Calculated properties

ordered Na0.5Li0.5AlSi2O6 (space group No. 5)
functional: revPBE
remark: doubtful: it includes the strain energy of another functional's geometry
E_mix (ref. NaAlSi2O6 and LiAlSi2O6, both C2/c): 5.696 meV atom⁻¹